DFT results

formula, space group, case, functional, remark, formation energy for EF in the middle of the band gap [eV]
K2Sn(NH2)6, R-3, "K vacancy, μi fixed by the host's decomposition phases", r2SCAN with HSE06 band edges, further charges may be stable, 2.26
Mg2Ti3O8, P6_3mc, "O vacancy, Wyckoff 6c, x = 0.16, y = 0.84, z = 0.27, in the chemical potential limit that most favors the defect", r2SCAN with HSE06 band edges, further charges may be stable, -1.49
HgGa4Sb4Te, R3m, "Te on the Sb site, lattice site 3a (0 0 0.05), growth environment most favourable for its incorporation", r2SCAN+rVV10 with HSE06 band edges, -, 0.36
ordered Ga0.25Al0.75N, Cm, "O-for-N substitution, lattice site 2a (0.44 0 0.76), growth environment most favourable for its incorporation", r2SCAN with HSE06 band edges, -, 0.44
Pb2(SO4)F2, C2/c, "F vacancy, in the growth that favours it most", r2SCAN with HSE06 band edges, further charges may be stable, 0.81
La3ZnAlS7, P6_3, "Al vacancy, in the growth environment that most promotes this defect", r2SCAN with HSE06 band edges, further charges may be stable, 2.54
HoCuS2, Pnma, "Zr-for-Ho substitution, in the growth environment that most promotes this defect", r2SCAN with HSE06 band edges, further charges may be stable, 0.48
SrAgAsO4, Cmcm, "N-for-O substitution, 8f site at (0, 0.25, 0.56), in equilibrium with the host's decomposition products", r2SCAN with HSE06 band edges, -, 4.35
CuAuSe4, P21/m, "O on Se's site, site 4f at 0.1 0.5 0.31, in the growth that favours it most", r2SCAN with HSE06 band edges, -, 1.23
rubidium lanthanum tungstate (RbLaW2O8), C2/m, "F-for-O substitution, 4i site, fractional coordinates 0.08, 0, 0.91, growth regime where this defect forms most readily", r2SCAN with HSE06 band edges, -, -0.18
W3MoS8, P-6m2, "W vacancy, site 1a at 0 0 0, in the growth that favours it most", r2SCAN+rVV10 with HSE06 band edges, -, 3.82
Cu6TaNbSe8, F-43m, "interstitial H, in the growth that favours it most", r2SCAN with HSE06 band edges, -, 2.07